Calculated properties

According to SCAN, Nb6MoPd in Cmmm (remark: doubtful: it includes the strain energy of another functional's geometry) has a formation energy of -0.1 eV per atom. According to DFT-LDA, SrCo2O3 in Cmmm (remark: doubtful: it includes the strain energy of another functional's geometry) has a formation energy of -1.7 eV per atom. According to DFT (PBEsol), BiSnInCu3 in R3 has a formation energy of 0.2 eV per atom. At the rev-vdW-DF2 level, ScAs3Se4Te2 in Cm shows a formation energy of -0.4 eV per atom. At the BEEF-vdW level, MoSnSSe3 in Pm shows a formation energy of -0.3 eV per atom. At the DFT (PBEsol) level, AlIn4Hf5 in P4/mmm shows a formation energy of -0.3 eV per atom. At the DFT (PBEsol) level, ScYTe4 in C2/m shows a formation energy of -1.1 eV per atom. At the HSE06 hybrid DFT level, Li2InAlS2TeSe in P1 (remark: doubtful: it includes the strain energy of another functional's geometry) shows a formation energy of -1.1 eV per atom. According to DFT (PBEsol), NaCaInF6 in P3 has a formation energy of -3.0 eV per atom. At the r2SCAN meta-GGA level, Au2CuSn in R3m shows a formation energy of 0.0 eV per atom. According to LAK, NbScSrBaO6 in R3 has a formation energy of -3.4 eV per atom. At the DFT-LDA level, Al2Co7 in P-3m1 (spins ferromagnetic) (remark: doubtful: it includes the strain energy of another functional's geometry) shows a formation energy of -0.2 eV per atom. At the PET-OMat-S (machine-learned potential) level, PdTiSc in P-62m shows a formation energy of -0.5 eV per atom. According to rVV10, C12H8AuN5O3 in C2 has a formation energy of 0.0 eV per atom. According to WC, CoAg in P4/mmm has a formation energy of 0.5 eV per atom. According to DFT (PBEsol), K2PdTe2 in Cmc21 has a formation energy of -0.8 eV per atom.